Calculated properties

a search for surface states (r2SCAN) predicts that InScN2 (Pmc21) (remark: may differ on a face or cut of like energy) has a calculated Eg(surface, semilocal) of 1.52 eV.
a search for surface states (r2SCAN) predicts that CdMgGe2P4 (I-4) (remark: may differ on a face or cut of like energy) has a calculated Eg(surface, semilocal) of 1.06 eV.
a search for surface states (r2SCAN) predicts that zinc-blende GeC (F-43m) (remark: a learned potential puts a cut that couldn't be used 0.24 J/m² lower) has a calculated Eg(surface, semilocal) of 0.36 eV.
a search for surface states (r2SCAN) predicts that Cd3MgO4 (P-43m) has a calculated Eg(surface, semilocal) of 0.60 eV.
a search for surface states (r2SCAN) predicts that TiO(SO4) (Pnma) has a calculated Eg(surface, semilocal) of 2.39 eV.
a search for surface states (r2SCAN+rVV10) gives Sn2CdMgP4 (I-4) (remark: may differ on a face or cut of like energy) a calculated Eg(surface, semilocal) of 1.11 eV.
a search for surface states (r2SCAN) predicts that Ba3Si2As4 (C2/c) has a calculated Eg(surface, semilocal) of 1.04 eV.
a search for surface states (r2SCAN) predicts that Cd5TeS4 (I-4m2) (remark: may differ on a face or cut of like energy) has a calculated Eg(surface, semilocal) of 0.91 eV.
a search for surface states (r2SCAN+rVV10) predicts that Ag2SiS3 (P21/c) has a calculated Eg(surface, semilocal) of 1.82 eV.
a search for surface states (r2SCAN+rVV10) predicts that Pb2P2Se6 (P21/c) (remark: may differ on a face or cut of like energy) has a calculated Eg(surface, semilocal) of 1.87 eV.
a search for surface states (r2SCAN, from the crystal's gap and with no slab) gives Cu2Sc7Te2 (Imm2) (remark: with no slab calculated) a calculated Eg(surface, semilocal) of 0.00 eV.
a search for surface states (r2SCAN) predicts that InCd2AgS4 (Pmn21) has a calculated Eg(surface, semilocal) of 1.20 eV.
a search for surface states (r2SCAN+rVV10, from the crystal's gap and with no slab) gives Sc4GeTe4 (C2/m) (remark: with no slab calculated) a calculated Eg(surface, semilocal) of 0.00 eV.
a search for surface states (r2SCAN) predicts that InYO3 (P63cm) has a calculated Eg(surface, semilocal) of 2.50 eV.
a search for surface states (r2SCAN) predicts that Sr3AlSbO7 (I4mm) (remark: may differ on a face or cut of like energy; a learned potential puts a cut that couldn't be used 0.22 J/m² lower) has a calculated Eg(surface, semilocal) of 1.14 eV.
a search for surface states (r2SCAN) predicts that UMgBa2O6 (Fm-3m) (remark: may differ on a face or cut of like energy) has a calculated Eg(surface, semilocal) of 1.51 eV.
a search for surface states (r2SCAN+rVV10) predicts that Cd2CaP2 (P-3m1) (remark: may differ on a face or cut of like energy) has a calculated Eg(surface, semilocal) of 1.33 eV.
a search for surface states (r2SCAN) predicts that ilmenite-type ZnSnO3 (R-3) has a calculated Eg(surface, semilocal) of 2.20 eV.
a search for surface states (r2SCAN+rVV10) gives SnHgAg2Te2Se2 (C2) (remark: a narrow gap among heavy atoms, without spin-orbit coupling) a calculated Eg(surface, semilocal) of 0.12 eV.
a search for surface states (r2SCAN) gives Cu2GaAlTe4 (I-4) (remark: may differ on a face or cut of like energy) a calculated Eg(surface, semilocal) of 1.00 eV.
a search for surface states (r2SCAN+rVV10) gives MgCu2SiTe4 (I-42m) a calculated Eg(surface, semilocal) of 0.99 eV.
a search for surface states (r2SCAN+rVV10) predicts that Zn3HgSe4 (P-43m) (remark: may differ on a face or cut of like energy) has a calculated Eg(surface, semilocal) of 1.04 eV.
a search for surface states (r2SCAN) gives changchengite (IrBiS) (remark: may differ on a face or cut of like energy; a narrow gap among heavy atoms, without spin-orbit coupling) a calculated Eg(surface, semilocal) of 0.43 eV.
a search for surface states (r2SCAN) predicts that GaCu2BSe4 (I-4) (remark: may differ on a face or cut of like energy) has a calculated Eg(surface, semilocal) of 1.29 eV.